{"formula": "Ag2HfVO5", "sg": "Pna2_1, No. 33", "xc": "r2SCAN+U", "energy of formation [eV per atom]": -2.16}
{"formula": "MoF3", "sg": "Cmcm, No. 63", "xc": "r2SCAN+U", "energy of formation [eV per atom]": -2.78}
{"formula": "PtCrO2", "sg": "R-3m", "xc": "r2SCAN+U", "energy of formation [eV per atom]": -1.65}
{"formula": "YScO2(O2)", "sg": "P2/m, No. 10", "xc": "r²SCAN", "energy of formation [eV per atom]": -3.16}
{"formula": "La6Cr6O17", "sg": "C2, No. 5", "xc": "r2SCAN+U", "energy of formation [eV per atom]": -3.12}
{"formula": "CaRuSb2Te6", "sg": "P2/m, No. 10", "xc": "r²SCAN", "energy of formation [eV per atom]": -0.48}
{"formula": "Pd3Se2", "sg": "R32", "xc": "r²SCAN", "energy of formation [eV per atom]": -0.31}
{"formula": "CaMgGe2", "sg": "Pnma", "xc": "r²SCAN", "energy of formation [eV per atom]": -0.38}
{"formula": "Sc6Ge", "sg": "P-31m, No. 162", "xc": "r²SCAN", "energy of formation [eV per atom]": -0.10}
{"formula": "ZnAl2TiS6", "sg": "Cm", "case": "no spin", "xc": "r2SCAN+rVV10", "energy of formation [eV per atom]": -1.29}
{"formula": "TiFe2GaC2", "sg": "P63/mmc", "xc": "r²SCAN", "energy of formation [eV per atom]": -0.23}
{"formula": "V2Mo3N6", "sg": "P6_3/mcm, No. 193", "xc": "r²SCAN", "energy of formation [eV per atom]": -0.85}
{"formula": "BaY2TiO6", "sg": "R3, No. 146", "xc": "r²SCAN", "energy of formation [eV per atom]": -3.57}
{"formula": "Sn3Bi2", "sg": "R-3m, No. 166", "xc": "r2SCAN+rVV10", "energy of formation [eV per atom]": 0.03}
{"formula": "ZrNbSi2", "sg": "P21/c", "case": "no spin", "xc": "r²SCAN", "energy of formation [eV per atom]": -0.60}
{"formula": "CrSnS2", "sg": "P2/c, No. 13", "xc": "r²SCAN", "energy of formation [eV per atom]": -0.75}